Computed values

- N3 Sc2 Y1 [Immm], (010) facet, 9.4 Å film: PBE ionization potential 3.33 eV